Calculated properties

baddeleyite (ZrO2), F-H pair (F_{i}–H_{i}), charge -1, spin 1/2, about C1 symmetry, nucleus: Zr with 7 O at 2.05 to 2.28 Å, 5.74 Å from the atom with the most spin by HSE06 (remark: hardly checked against measurements for such a metal; this charge is never the stable one; much of the isotropic part may be the PAW potential's error; the isotropic part is numerically unsure by about 3 MHz; the orbital term is left out, and may be large; the isotropic part lacks core polarization) -> smallest-magnitude principal value of the ⁹¹Zr hyperfine tensor -5.25 MHz, intermediate-magnitude principal value of the ⁹¹Zr hyperfine tensor -6.03 MHz, zirconium-91 principal hyperfine coupling (largest in magnitude) -6.33 MHz